Simulation summary

ZnCd3TeSe2S [Cm, #8] / GGA-PBEsol / hole effective mass (harmonic mean over directions) 0.171 m_0 / mixing energy relative to Zn4TeSe2S and Cd4TeSe2S in the P-42m structure 6.999 meV atom⁻¹
GaS [P63mc], sheet, 1 layer / DFT-LDA / electron affinity χ 3.8 eV
RuCoIrNiSi8 [P2/m, #10] / r²SCAN / volumetric mass density 6.351 g/cm³ / average distance from each atom to its closest neighbor 2.319 Å / lattice parameter along the a axis 6.683 Å / lattice parameter b 3.839 Å / c-axis length 6.855 Å / β (conventional cell) 109.1 °
InGaAl2O6 [R3, #146], V_Ga^{0} center, 40-atom supercell / PBEsol+D3(BJ) / net spin magnetic moment per cell 3 μ_B / highest spin magnetic moment among all atomic sites 0.446 μ_B
VCoSi [F-43m, #216], (110) slab, thickness t = 3.8 Å / GGA-PBEsol (remark: doubtful: it includes the strain energy of another functional's geometry) / γ_surf 2.8 J/m2
InGaSe2 [P6_3mc, #186], 2D sheet, 3-layer-thick film / PBE+D3(BJ) / cleavage energy Ecl 0.3 J/m2
beta-plumbous oxide [Pbcm, #57], 2D sheet, 1-layer-thick film / HSE06@PBE / electron affinity χ 1.9 eV
Si4CGe3 [Amm2, #38], V_Si^{0} center (next to 2 C), 32-atom supercell / GGA-PBEsol / maximum host-atom displacement 0.627 Å